[DFT (PBE)] Mo₃TiN₄ (P3̄m1), S at the N position (next to 3 Mo and 3 Ti), 25% S: mean density of states in a window of roughly ±0.4 eV centred on E_F = 0.503 states/eV per atom
[DFT (PBEsol)] alpha-Zr (P63/mmc), neutral Zr vacancy, 36-atom cell: mean density of states in a window of roughly ±0.4 eV centred on E_F = 1.111 states/eV per atom
[Stillinger-Weber (force field)] ZnCd₃TeSe₃ (Amm2): S-wave velocity of the polycrystalline material = 2.254 km/s, Debye temperature from elastic constants = 246.4 K
[DFT (PBE)] TiZrBa₂O₆ (Fm3̄m), Pb at the Ba position, 1 in 8: unit cell dimension a = 8.247 Å, doped-site bond distance d_avg, averaged over the 12 nearest neighbours = 2.909 Å, ΔV/V (per-atom volumes) = -0.503 %
[vdW-DF] AlSc₂N₃(101̄0) surface (P3̄m1), 10.7 Å film: theoretical E_g (direct) = 1.029 eV
[DFT (PBE)] niobium subcarbide (P3̄m1): volume per atom = 14.1 Å³/atom
[TPSS] MgCu2-type Al₂Ca, Zn at the Al position, 1 in 16 (remark: doubtful: it includes the strain energy of another functional's geometry): substitution energy = 0.24 eV
[DFT (PBEsol)] CuAu-ordered Ga₂SbAs (P4̄m2), neutral Cu interstitial, 32-atom cell: largest displacement of a host atom = 0.127 Å
[r2SCAN meta-GGA] Na4Mg4Sb3P (Cm): unit cell dimension a = 21.07 Å, unit-cell edge length b = 4.642 Å, lattice parameter c = 8.037 Å
[r2SCAN meta-GGA] CaSiGe(112̄0) surface (R3m), 9.7 Å film: ⟨d_NN⟩ = 2.600 Å, slab thickness between the outermost nuclei = 8.186 Å, minimum distance between any two atoms = 2.364 Å
[PBE0@PBE] alpha-cristobalite-like carbon dioxide(100) surface, 9.9 Å film: theoretical E_g (direct) = 7.312 eV
[DFT (PBEsol)] Si₄GeC₃ (P4̄3m): unit cell dimension a = 4.666 Å
[r2SCAN meta-GGA] GaRu₃(100) surface (I4/mmm), 7.4 Å film: γ_surf = 2.54 J m-2
[revPBE] gold(111) surface (Fm3̄m), 4.7 Å film: electron work function = 5.12 eV [experiment: work function = 5.3 eV (single crystal, (111) face)]
[MACE-MPA-0 (machine-learned potential)] Sb₄S₃Te₃ (P1̄), neutral Te vacancy (3-fold site), 30-atom cell, from the pure elements: defect formation energy = 1.11 eV
[DFT (PBEsol)] Ti₂ZrN₂O(110) surface (I4mm), 6.6 Å film: mean density of states in a window of roughly ±0.2 eV centred on E_F = 0.446 states/eV per atom
[DFT (PBE)] TiRu₂Nb (Fm3̄m): theoretical bandgap = 0.00 eV
[r2SCAN meta-GGA] GeBi₂Te₄ (R3m), two-dimensional (2D) nanosheet, 2 layers (remark: doubtful): E_vac − E_VBM = 4.23 eV
[HSE06@PBE] scheelite calcium tungsten oxide(001) surface, 5.8 Å film: E_vac − E_CBM = 2.66 eV
[rVV10] WTaS₂Se₂ (P3m1), neutral Ta vacancy, 24-atom cell: mean density of states in a window of roughly ±0.4 eV centred on E_F = 0.284 states/eV per atom
[r2SCAN meta-GGA] AlTi₂N (P6₃/mmc), Ge at the Al position, 1 in 8: substitution energy = -0.11 eV
[DFT-LDA] ScIn3N4 (Pm-3m): volume per atom = 12.2 Å³/atom
[r2SCAN+SOC] MoW₂Ge₂Si₄ (Fmm2): mean density of states in a window of roughly ±0.4 eV centred on E_F = 0.131 states/eV per atom
[DFT (PBEsol)] TaLaBa₂O₆ (R3̄), W at the Ta position, 1 in 4: unit cell dimension a = 6.112 Å, lattice parameter c = 14.65 Å, doped-site bond distance d_avg, averaged over the 6 nearest neighbours = 1.958 Å, ΔV/V (per-atom volumes) = -0.389 %